Computed values

Co3Zn3As2 (space group #25), same cell size and shape as Pt3Zn3As2 | DFT-PBEsol | density of states within about 0.2 eV of the Fermi energy: 0.911 states/eV per atom | spin polarization near E_F: -45.88 % | maximum atom-resolved spin moment: 1.119 μ_B
BiSn (space group Fm-3m), +2% uniaxial strain along [110], other dimensions held | RPBE (remark: doubtful: the k-mesh, or the interpolation on it, may be too coarse) | density of states within about 0.2 eV of the Fermi energy: 0.664 states/eV per atom | average Fermi velocity: 12.08 10⁵ m/s
WReSe3Te (space group #156) | rev-vdW-DF2 | density of states within about 0.2 eV of the Fermi energy: 0.536 states/eV per atom | spin polarization near E_F: 10.75 % | maximum atom-resolved spin moment: 0.293 μ_B
Lu2VCrO6 (space group #123), same cell size and shape as Pr2VCrO6 | TPSS | density of states within about 0.2 eV of the Fermi energy: 0.296 states/eV per atom | spin polarization near E_F: 70.63 % | maximum atom-resolved spin moment: 2.665 μ_B
Mn3Fe3SnGe (space group P-6m2), at 2.5 GPa | DFT-PBEsol | density of states within about 0.2 eV of the Fermi energy: 0.809 states/eV per atom | spin polarization near E_F: 22.95 % | maximum atom-resolved spin moment: 1.733 μ_B
VWN2 (space group #166), 5 GPa | DFT-PBEsol (remark: doubtful) | density of states within about 0.2 eV of the Fermi energy: 0.734 states/eV per atom | average Fermi velocity: 3.850 10⁵ m/s
LiGaGe (space group #186) | rSCAN (remark: doubtful) | density of states within about 0.2 eV of the Fermi energy: 0.027 states/eV per atom
SrSnBi2 (space group #139), uniaxial [110] strain of +0.8% | DFT-PBEsol | density of states within about 0.2 eV of the Fermi energy: 0.593 states/eV per atom | strain energy per atom: 0.287 meV/atom | stress along the uniaxial loading direction (positive for tension): 0.295 GPa